Task: estimate the r²SCAN result for MgNiRhZn (space group F-43m).
Answer: average volume of magnesium atoms by Bader partitioning 4.9 Å³, average volume of nickel atoms by Bader partitioning 15.0 Å³, average volume of rhodium atoms by Bader partitioning 20.5 Å³ and average volume of zinc atoms by Bader partitioning 12.3 Å³

Q: What does r²SCAN give for Ca2Ni3Zn2 (space group #12)?
A: The average volume of calcium atoms by Bader partitioning is 13.6 Å³, the average volume of nickel atoms by Bader partitioning is 18.2 Å³ and the average volume of zinc atoms by Bader partitioning is 17.8 Å³.

Task: estimate the r²SCAN result for Ba2Au4AlGe3 (space group P-4m2).
Answer: average volume of barium atoms by Bader partitioning 25.1 Å³, average volume of gold atoms by Bader partitioning 26.7 Å³, average volume of aluminum atoms by Bader partitioning 11.1 Å³ and average volume of germanium atoms by Bader partitioning 19.4 Å³

Task: estimate the r²SCAN+U result for TlYCu2F8 (space group I422).
Answer: average volume of thallium atoms by Bader partitioning 26.9 Å³, average volume of yttrium atoms by Bader partitioning 11.8 Å³, average volume of copper atoms by Bader partitioning 11.2 Å³ and average volume of fluorine atoms by Bader partitioning 13.9 Å³